Q: What does LDA give for the (001) RbNaCdO2 surface in #15 (film thickness 7.2 Å) (remark: doubtful: it includes the strain energy of another functional's geometry)?
A: The surface energy is 0.66 J/m2.

Q: What does PBEsol give for the (010) TaMoSi surface in #46 (film thickness 6.0 Å)?
A: The surface energy is 3.15 J/m2.

Task: estimate the LDA result for the (010) surface of CsRbO2Cl in Cm (7.3 Å film) (remark: doubtful: it includes the strain energy of another functional's geometry).
Answer: surface energy 0.23 J/m2

Q: What does rVV10 give for the (110) Sc2NbZn surface in #123 (film thickness 4.3 Å) (remark: doubtful: it includes the strain energy of another functional's geometry)?
A: The surface energy is 1.38 J/m2.